crystal & space group & case & theory & remark & result & measured \\
\hline
Ti2Mo2CN & I-4m2 & - & LDA & - & formation energy from the elements -0.84 eV atom⁻¹ & - \\
InGaPAs & R3m & +0.75% equibiaxial strain in (0001) & PBE & without LO-TO splitting & highest-frequency Γ mode without LO–TO splitting 322 cm-1 & - \\
Sr$_2$HfSnO$_6$ & I4/m & - & revTPSS & - & effective mass of electrons 0.37 m₀ & - \\
MnFe2 & P-3m1 & -4.5% biaxial strain in the (0001) plane & LDA & without LO-TO splitting & highest-frequency Γ mode without LO–TO splitting 295 cm-1 & - \\
GeSi2O6 & C2 & +0.5% biaxial strain in the (001) plane & mBJ & doubtful & hole effective mass (harmonic mean over directions) 4.015 m₀ & - \\
Cd$_3$SeTe$_2$ & Cm & - & PBE+D3 & - & volume 32.9 Å³ per atom & - \\
T-yttrium orthotantalate & I4$_1$/a & - & r2SCAN+rVV10 & - & hole effective mass (harmonic mean over directions) 1.991 m₀ & - \\
SiO2 & P6222 & +1.2% biaxial strain in the (10-10) plane & HSE06@PBE & - & calculated energy band gap 7.28 eV & unstrained SiO2 (phase not stated): band gap = 9.0 eV (indirect) \\